- Fd-3m silicon host with vanadium impurities at 3.12% occupancy of the Si site (1.5×10²¹ cm⁻³), periodic charge-neutral doping, pristine r2SCAN lattice constants, SOC not included: r²SCAN (remark: not checked against measurements; its carriers are neither clearly free nor bound; the valence band edge is ill-defined) centroid of the majority-spin V d resonance in the valence band relative to E_VBM -0.65 eV, bottom of the majority-spin V d level in the valence band (above the valence band edge) -1.67 eV, upper edge of the majority-spin V d band in the valence band, relative to the VBM -0.24 eV, occupation of the majority-spin V d level in the valence band 99 %, share on V of the majority-spin V d level in the valence band 58 %